r2SCAN+rVV10 gives CaCuAlP2 in P3m1 a ΔH_f of -0.85 eV atom⁻¹.
r²SCAN gives Gd₂SnSe₄ in Fdd2 a ΔH_f of -1.57 eV atom⁻¹.
r2SCAN+U gives K₂Tl₂V₂O₇ in C2/m a ΔH_f of -2.07 eV atom⁻¹.
PBE predicts that CsTlPo in P4̄3m has a ΔH_f of -0.52 eV atom⁻¹.